Computed values

* CsMnBiCl6 (P312, No. 149), (11-20) surface plane, 10.2 Å film: AM05 max. atomic spin moment m_s 4.492 μB
* LaIrCu (C2/m), neutral H interstitial, 36-atom cell, from the pure elements: SevenNet-0 (machine-learned potential) energy of formation -0.17 eV
* Cs2TaBr4I2 (I4/mmm, No. 139): LDA mean density of states in a window of roughly ±0.4 eV centred on E_F 0.680 states/eV per atom
* BaVO3 (R-3m): MACE-MPA-0 (machine-learned potential) V/N 12.9 A^3/atom
* MnP-type PdSi (Pnma), Ni substituting for Pd, 1 in 16: r²SCAN mean density of states in a window of roughly ±0.4 eV centred on E_F 0.267 states/eV per atom
* Pt4ZnCd2Al (Fmm2, No. 42): LDA mean density of states in a window of roughly ±0.4 eV centred on E_F 0.249 states/eV per atom
* Nb2Ir2GaBi (Fdd2, No. 43), Fe replacing Ir (Fe_Ir), 1 in 8: r²SCAN+rVV10 (remark: doubtful: it includes the strain energy of another functional's geometry) ΔE_sub 1.92 eV
* Sc4AgZn (P4/mmm, No. 123), (101) surface plane, 9.4 Å film: WC (remark: doubtful: it includes the strain energy of another functional's geometry) γ_surf 1.67 J m⁻²
* LaAu2 (Imma, No. 74), (110) surface plane, 5.9 Å film: HSE06 mean density of states in a window of roughly ±0.2 eV centred on E_F 0.600 states/eV per atom
* La4Se3S (Pm-3m): PET-OMat-S (machine-learned potential) transverse elastic wave velocity in the polycrystal 2.033 km s⁻¹, Debye temperature from elastic constants 224.3 K
* Nb2WCN2 (P-6m2): r²SCAN length of lattice vector a 2.943 Å, unit-cell parameter c 8.661 Å
* low-temperature orthorhombic lanthanum cuprate, Te replacing Cu (Te_Cu), 1 in 4: r²SCAN+SOC (remark: doubtful: it includes the strain energy of another functional's geometry) ΔE_sub 3.06 eV
* ZrAg2 (I4/mmm, No. 139), Ta replacing Zr (Ta_Zr), 1 in 9: BEEF-vdW (remark: doubtful: it includes the strain energy of another functional's geometry) ΔE_sub 1.76 eV
* Mg4AuCu2Al (C2/m): LDA mean density of states in a window of roughly ±0.4 eV centred on E_F 0.292 states/eV per atom
* CsInBr3 (Fm-3m, No. 225), (110) surface plane, 12.1 Å film: HSE06 calculated bandgap energy 1.53 eV
* PbCdZn2Se4 (I-4): PBEsol harmonic mean of the directional hole effective masses 0.660 m₀, Voigt–Reuss–Hill shear modulus 7.88 GPa, E_VRH 22.49 GPa, C11 67.51 GPa, C12 47.03 GPa